- Co2FeAl (110) deposited on AgI (110): r²SCAN+rVV10 (remark: this method failed a lab check: work of separation) work of separation 1.15 J/m²
- WSe2 (0001) deposited on hexagonal CuI (0001)A: r²SCAN+rVV10 work of separation 0.26 J/m², shortest distance across 2.49 Å, interface dipole -0.98 eV